Formula  System  Theory  Remark  Result
amorphous SiO2 with 4.1 OH per nm²  reaction [C8H11O2Si]* + Ru(tmm)(CO)3 → [C8H11O2Si]Ru(tmm)(CO)2* + CO (Ru(tmm)(CO)3 = tricarbonyl(trimethylenemethane)ruthenium) at a full inhibitor layer of trimethoxy(phenyl)silane (bound by SiPh(OMe)3 + H* → SiC8H11O2* + CH4O; 2.1 per nm²), 1.45 nm² cell  r2SCAN+rVV10  an unconfirmed saddle; one patch of a glass that a learned potential made; the slab has a lower form  net Bader charge of the reacting O atom at the TS -1.40 e; net Bader charge of the reacting Ru atom at the TS 0.88 e; net Bader charge of the reacting C atom at the TS 1.14 e
a-HfO₂ slab with 6.7 surface OH per nm²  reaction O-H* + HfCp2Me2 → O-Hf(C5H5)2Me* + CH4 (HfCp2Me2 = bis(cyclopentadienyl)dimethylhafnium) at a full inhibitor layer of butanethiol (bound by BuSH + OH* → C4H9S* + H2O; 3.3 per nm²), less one molecule per cell,, 1.19 nm² supercell  r2SCAN+rVV10  one patch of a glass that a learned potential made  net Bader charge of the reacting O atom at the TS -1.30 e; net Bader charge of the reacting H atom at the TS 0.52 e; net Bader charge of the reacting Hf atom at the TS 2.24 e; net Bader charge of the reacting C atom at the TS -0.42 e
a-Al₂O₃ slab with 7.2 surface OH per nm²  reaction O-H* + WF6 → O-WF5* + HF at a full inhibitor layer of bis(dimethylamino)dimethylsilane (bound by SiMe2(NMe2)2 + H* → SiC4H12N* + C2H7N; 1.8 per nm²), less one molecule per cell,, 1.11 nm² supercell  r2SCAN+rVV10  one patch of a glass that a learned potential made; the slab has a lower form  net Bader charge of the reacting O atom at the TS -1.29 e; net Bader charge of the reacting H atom at the TS 0.68 e; net Bader charge of the reacting W atom at the TS 3.43 e; net Bader charge of the reacting F atom at the TS -0.70 e